DFT results

We ran r²SCAN on a neutral Ga vacancy (site 2 of 3) in Y2RuIr3Ga4 in P-4m2 (30-atom cell, from the pure elements) and found that its defect formation energy is 1.5 eV.